At the r2SCAN+U level, K$_{5}$CuO$_{2}$(O$_{2}$) in Cc, #9 shows a formation energy of -1.20 eV/atom.